According to HSE06 on r²SCAN geometries, an O atom (bonded to 3 In and 1 Ga at 1.91 to 2.29 Å) in amorphous In-Ga oxide (In:Ga = 3:1) (defect-free, quenched sample 4) (remark: such values missed their lab check; a learned potential made the glass; the sign means little, as η is near 1) has a nuclear quadrupole coupling constant C_Q of ¹⁷O of -1.98 MHz. At the PBEsol on r²SCAN+rVV10 geometries level, an unsupported (001) slab of rutile TiO2 (space group P42/mnm) containing 10 cation layers (2×2 periodicity, 4 × (oxygen exchanged for NH) on each of the two faces per 84 Å² cell) (remark: not checked against measurements) shows a specific surface energy (mean of both faces, relative to the crystal and free NH3 and H2O at 0 K) of 2.03 J/m^2 and a surface functionalization energy per O replaced by NH (from the bare film, reactant NH3, byproduct H2O, negative if downhill) of 0.936 eV. According to r²SCAN+rVV10, the tetragonal (P42/nmc) phase of ZrO2 doped with Ca on 6.25% of cation sites, with 3.12% of the O sites vacant for charge compensation (film constrained in plane to the (111) net of the polar phase, biaxially strained by +2%, own lowest-energy orientation, alloy modeled by one Zr30Ca2O62 SQS) (remark: the tetragonal cell is distorted, and is tetragonal only on average) has an effective coordination number around Ca of 7.0, an average bond length of Ca of 2.388 angstrom, an effective coordination number around Zr of 6.5, an average bond length of Zr of 2.150 angstrom, an effective coordination number around O of 3.4 and an average bond length of O of 2.161 angstrom. According to r²SCAN-D4/SMD//B3LYP-D4 with 12 explicit outer waters, the acid dissociation [Ru(NO3)(H2O)5]⁺ ⇌ [Ru(NO3)(OH)(H2O)4] + H⁺ in water (ligand, in any protonation state: nitrate) (remark: the same calculation in ωB97M-V/SMD missed its lab check; the method's mean absolute error on like measurements is 2.6 log units) has a negative base-10 logarithm of the acid dissociation constant at 25 °C of 6.7. According to HSE06, Zr on the La site (Zr_La) in hexagonal lanthanum oxide (total spin moment of 0 μB in the +1 charge state and 1 μB in the 0 charge state, with a metastable structure in the +1 charge state) (remark: from an extrapolated curve; such barriers missed their lab check, and real ones can be far lower) has a classical electron-capture energy barrier from the crossing of the configuration-coordinate curves, initial charge +1 of 0.06 eV and a Marcus barrier for conduction-band electron capture by the +1 charge state of 0.07 eV. At the harmonic transition-state theory on optB88-vdW//rev-vdW-DF2 level, the conversion of one adsorbed Si2H6 to 2 adsorbed SiH3 species on the molybdenum (110) surface precovered by (CH3)3CN at an areal density of 2.9 per nm² (slab cell with a surface area of 1.75 nm²) (remark: the same calculation in rev-vdW-DF2 missed its lab check on clean surfaces' barriers; the path may rise further; any barrier to entering the layer is left out; only an estimate, as no saddle converged) shows a log10 γ (reaction probability per gas-phase collision with the surface, no blocking by the layer, 300 °C) of -3.0. According to PBE0-D3(BJ)/SMD//B3LYP-D4, the aqueous cleavage of the Si-O bond of Si(OH)2(O⁻)-OSiH3 (a cluster model of SiO2 in an alkali) by water (helped by H3PO4) (associative attack at 1 molar etchant, with 3 more water molecules included explicitly) (remark: this method missed its lab check) has an overall free-energy barrier ΔG‡ (25 °C, largest climb from the reactants or any earlier minimum) of 65.6 kJ mol⁻¹ and a log10(k_Eyring/s⁻¹) per bond at 25 °C with 1 mol/L etchant of 1.3. According to PBE0-D3(BJ), the gas-phase reaction MoF5(SH) → MoF5 + SH (remark: not checked against measurements) has an enthalpy of bond dissociation at 298 K of 128.7 kJ mol⁻¹ and an entropy change of the reaction at 298 K and 1 bar of 170 J/(mol K). At the BEEF-vdW on rev-vdW-DF2 geometries level, an ordered monolayer of the alcohol C8H18O (R-OH → RO* + H*, R = octyl, H* on a surface anion) on bare monoclinic HfO2(-111) (2.29 molecules per nm², 1 per cell) (remark: not checked against measurements) shows a monolayer formation energy per molecule from the uncoated substrate and the vapor (negative values favorable) of -1.69 eV. At the LAK on r²SCAN geometries level, a Zn atom (bonded to 4 O; 3.57 Å from the defect) at an O vacancy holding one H (charge -1; as H on metal; the missing O was bonded to 1 In and 3 Zn; nearest metals Zn at 2.0 Å, Zn at 2.1 Å, Zn at 2.4 Å, In at 2.5 Å and Zn at 3.1 Å) in amorphous In-Zn oxide (In:Zn = 1:3) (remark: such values missed their lab check; a learned potential made the glass; it may ionize in a larger cell; metals trap two of the electrons, and in HSE06 such forms are almost never as stable as charge +1; includes a lasting rearrangement of the glass) shows a ⁶⁷Zn NQCC (C_Q) of 42.6 MHz. According to PBE0-D3(BJ), the gas-phase reaction BMe3(PH3) → BMe3 + PH3 (remark: this method missed its lab check) has an enthalpy of bond dissociation at 298 K of 20.8 kJ mol⁻¹ and an entropy change of the reaction at 298 K and 1 bar of 167 J/(mol K). At the HSE06-D3(BJ)//r²SCAN+rVV10 level, the reaction P (second layer) + Si (top layer) → P (top layer) + Si (second layer) (direct exchange between the top two layers; the two bonded atoms swap places directly, with no adatom or vacancy to help) on bare Si(001)-(2×1) surface, biaxial strain −1.5% (in-plane supercell area 2.29 nm²) (remark: not checked against measurements; a higher saddle may lie on the way; its electronic state is in doubt) shows an activation energy barrier (Ea) of 1.45 eV, a barrier for the reverse reaction of 2.17 eV and an overall barrier height, largest energy difference between any state and a later, higher one of 1.45 eV.